We ran binary-encounter-Bethe (BEB) theory on G0W0 levels//ωB97X-D3(BJ) on gaseous PtHMe(cod) (name: (1,5-cyclooctadiene)hydrido(methyl)platinum) (remark: not checked against measurements) and found that its maximum total electron ionization cross section σ_max is 33.4 Å² and its electron energy at which the ionization cross section peaks is 70 eV.
When gaseous SnHMe2 (name: hydridodimethyltin) is calculated with binary-encounter-Bethe (BEB) theory on Hartree-Fock orbitals with an ωB97M-V threshold (remark: this method missed its lab check), the maximum total electron ionization cross section σ_max is 10.8 Å².
We ran binary-encounter-Bethe (BEB) theory on G0W0 levels//ωB97X-D3(BJ) on gaseous SnCl2I2 (name: dichlorodiiodotin) (remark: this method missed its lab check) and found that its maximum total electron ionization cross section σ_max is 20.8 Å².
We ran binary-encounter-Bethe (BEB) theory on Hartree-Fock orbitals with an ωB97M-V threshold on gaseous GeMe3(SiMe3) (name: trimethyl(trimethylsilyl)germane) (remark: this method missed its lab check) and found that its maximum total electron ionization cross section σ_max is 24.5 Å².